Formula, Space group, System, Functional, Remark, Surface energy γ [J m⁻²], experiment
CdZnSe2, "R3m, #160", "(11-20)-oriented surface, film thickness 8.3 Å", PET-OMat-S (machine-learned potential), -, 0.24, -
MoPt, Pmma, "(001) surface, 4.9 Å film", LDA, -, 2.51, -
ScInAl2N4, "P3m1, #156", "(11-20)-oriented surface, film thickness 8.3 Å", PBEsol, -, 1.55, -
Y2Al3SnSi, "Cm, #8", "(010)-oriented surface, film thickness 8.2 Å", r2SCAN, doubtful: it includes the strain energy of another functional's geometry, 1.13, -
β-Sn3N4, P63/m, "(10-10) surface, 7.6 Å film", PBE, doubtful: it includes the strain energy of another functional's geometry, 1.21, -
Lu4IrCuZn2, "R-3m, #166", "(10-10)-oriented surface, film thickness 6.9 Å", r2SCAN, -, 1.49, -
ScGaO3, "C2/m, #12", "(001)-oriented surface, film thickness 11.7 Å", LDA, doubtful: it includes the strain energy of another functional's geometry, 1.74, -
baddeleyite-type titanium dioxide, "P21/c, #14", "(001)-oriented surface, film thickness 9.9 Å", PBEsol, -, 0.94, "TiO2 (rutile, P42/mnm): mean surface energy 2.2 J/m² (surface enthalpy)"
lacunar spinel GaTa4Se8, -, "(001)-oriented surface, film thickness 10.3 Å", PBEsol, -, 0.43, -
Co (cobalt), "Fm-3m, #225", "(110)-oriented surface, film thickness 6.2 Å", PBE, -, 2.45, "Co (Fm-3m): mean surface energy 2.282 J/m² (high temperature, near melting point)"
diaspore (HAlO2), Pnma, "(010) surface, 5.7 Å film", MACE-MPA-0+D3(BJ) (machine-learned potential), -, 1.65, "HAlO2 (boehmite, Cmcm): mean surface energy 0.5 J/m²"
CeAuSb2, "P4/nmm, #129", "(100)-oriented surface, film thickness 4.4 Å", PBEsol, -, 0.94, -
PbSn4Se5, "I4/mmm, #139", "(110)-oriented surface, film thickness 12.0 Å", PBE, doubtful: it includes the strain energy of another functional's geometry, 0.07, -
Co2NiSi6, "I4/mmm, #139", "(100)-oriented surface, film thickness 3.8 Å", PBEsol, -, 1.79, -
Ge3C, "P63mc, #186", "(10-10)-oriented surface, film thickness 15.6 Å", PBEsol, doubtful: the reference from which the result counts may be unsound, 0.31, -
3C-gallium phosphide, -, "(110)-oriented surface, film thickness 21.1 Å", PBEsol, -, 0.89, "surface energy 1.5 J/m² (single crystal, (110) face, indentation bend fracture)"